r²SCAN run on La2OS2 (space group Ibam) finished: energy separation ΔE to the next valence band = 0.00 eV
r²SCAN run on Sr₃LuIrO₆ (space group R-3c, #167) finished: energy separation ΔE to the next valence band = 0.05 eV
r²SCAN run on TlAtO₃ (space group R3m, #160) finished: energy separation ΔE to the next valence band = 0.91 eV
r²SCAN run on Fr₂RaNb₂O₇ (space group C2/m, #12) finished: energy separation ΔE to the next valence band = 0.00 eV